Calculated properties

| Formula | Method | Remark | Result |
|---|---|---|---|
| P63/mmc Zr(10-10) on Pna21 CdP2(100) | r2SCAN+rVV10 | this method failed a lab check: work of separation | interface separation energy 2.66 J m-2 |
| Pnma LaLuO3(001) on R-3m Cs2O(10-14) | r2SCAN+rVV10 | - | interface separation energy 0.771 J m-2; shortest interfacial contact distance 2.18 Å; interface dipole 2.60 eV |